Simulation summary

AgRhSe2 in R-3m, on the lattice of NaRhSe2
functional: r²SCAN
mean distance to the nearest neighbour: 2.644 Å
mean distance from the Ag site to its 6 nearest neighbours: 2.951 Å

HfTi5Mo2Ga4 in C2/m, +2.4% biaxial strain in the (001) plane
functional: PET-OMAD-S (machine-learned potential)
volume: 16.1 Å³/atom

ordered Sn$_{0.375}$Si$_{0.125}$Ge$_{0.5}$ in Cm
functional: r²SCAN
volume: 27.0 Å³/atom

SrAl$_{2}$S$_{4}$ (strontium thioaluminate) in I422
functional: r²SCAN
electron effective mass: 0.58 m_e

Fr5CuO2S in P4/mmm
functional: r²SCAN
density: 6.034 g/cm³
mean distance to the nearest neighbour: 2.708 Å
lattice constant a: 5.990 Å
lattice constant c: 9.529 Å
mean distance from the S site to its 12 nearest neighbours: 4.013 Å

CdCsMg$_{2}$O$_{4}$Rb in Cm
functional: DD-RSH-CAM
theoretical smallest direct gap: 4.641 eV

InAl3N4 in Pm, +1% biaxial strain in the (010) plane
functional: r²SCAN
volume: 11.7 Å³/atom

Sc-Ti-Al compound ScTiAl$_{6}$ in P4/mmm
functional: r²SCAN
volume: 16.3 Å³/atom

B20 manganese monogermanide, external pressure of 5 GPa
functional: r²SCAN
volume: 13.1 Å³/atom

Ba-Mg-In compound Ba$_{4}$MgIn in P4/mmm
functional: LAK
remark: doubtful: it includes the strain energy of another functional's geometry
formation energy: -0.22 eV/atom

Cu2MnGeS4 in I-4
functional: HISS
magnetic moment: 0.00 μB/atom

Mg$_{2}$ZnP$_{2}$ (magnesium zinc phosphide) in P3m1
functional: HSE06
theoretical smallest direct gap: 2.183 eV

NaSrP in F-43m
functional: PET-OMAD-S (machine-learned potential)
longitudinal speed of sound in a polycrystal: 4.095 km/s
transverse speed of sound in a polycrystal: 2.180 km/s
elastic Debye temperature: 237.6 K

TiNiAl2 in Cmcm
functional: BEEF-vdW
volume: 14.6 Å³/atom

Ca-Ag-Au-Sn compound Ca$_{6}$AgAuSn$_{4}$ in I4/mmm
functional: r²SCAN
density of states within about 0.4 eV of the Fermi level: 0.435 states/eV per atom

Ag2HgHfSTe3 in Cm
functional: PET-OMAD-S (machine-learned potential)
shear modulus (Hill average): 8.68 GPa
Young's modulus (Hill average): 24.36 GPa
Poisson's ratio (Hill average): 0.402
longitudinal speed of sound in a polycrystal: 2.760 km/s
transverse speed of sound in a polycrystal: 1.116 km/s
elastic Debye temperature: 121.0 K